Compound, Space group, Functional, Remark, ΔHf [eV/atom]
YSc2GaN4, No. 47, DFT (r2SCAN), -, -1.55
Cd3HgSb4As3P, R3m, rSCAN, doubtful: it includes the strain energy of another functional's geometry, 0.13
SnHfSSe3, No. 156, SCAN, doubtful: it includes the strain energy of another functional's geometry, -0.93
AuCN, No. 183, r²SCAN+D3(BJ), -, 0.34
LaCoH6, No. 166, GAM, -, -0.09
Pb3GeSSe3, No. 8, vdW-DF3-opt1, doubtful: it includes the strain energy of another functional's geometry, -0.49
CuGaSTe, No. 164, vdW-DF3-opt2, -, -0.13
Cd5ZnS5Se, No. 156, DFT (r2SCAN), -, -0.83
BaCdF4, No. 36, DFT (PBEsol), -, -3.01
Li2HgTe2, No. 139, MACE-MPA-0 (machine-learned potential), -, -0.57
Sn3S2Se4, No. 164, DFT (LDA), doubtful: it includes the strain energy of another functional's geometry, -0.39
Li2TlSbBr6, No. 148, DFT (LDA), -, -1.27